Simulation summary

[PBEsol] α-cristobalite SiO2(101) with 4.9 single silanols per nm², band of the Si-O stretch of OH bonded to Si (the lower in wavenumber of 2 such; 2 modes per cell) at the reacting site after the step O-Ru(C5H5)* + HCOOH → O-Ru(O2CH)* + CpH (earlier: RuCp2 binds at O-H and loses Cp as CpH), 1.6 nm² cell (remark: the product may have lower forms): avg. bond length (stretching bonds) = 1.639 angstrom